We ran r2SCAN+rVV10 on HfCl4 adsorbed on bare Mo(110) surface (1.12 nm² of surface per supercell) and found that its change in surface dipole moment per simulation cell upon adsorption (positive when its positive end faces outward) is 0.24 e Å, its work function change upon adsorption is -0.43 eV, its vibrational zero-point term in the adsorption energy is 0.01 eV and its harmonic entropy change of adsorption, ΔS_ads(250 °C, 1 bar) is -176 J/(mol K).